DFT results

crystal, case, functional, remark, anisotropic ¹⁹³Ir hyperfine constant b (A∥ = a + 2b) [MHz]
corundum (alumina), "iridium substitutional on aluminum (IrAl), charge +1, spin 1/2, about C3 symmetry, nucleus: Ir with 6 O at 1.97 to 1.99 Å, part of the defect and with the most spin", PBEsol on HSE06 geometries, "transition-metal guests' couplings missed their lab check; the orbital term is left out, and may be large; the isotropic part lacks core polarization", 21.6